Formula & Case & Functional & Remark & Distance from N to its nearest bonded Si neighbour [Å] & Largest bond length d(N–Si) [Å] \\
\hline
bare β-Si3N4(10-10) & surface N atom (bonded to 3 Si; 2.0 Å below the adsorbate-free surface's top heavy atom; one of 2 alike) beside intact adsorbed CO, coverage 0.76 per nm² & r2SCAN+rVV10 & a bond of the surface opens & 1.74 & 1.76 \\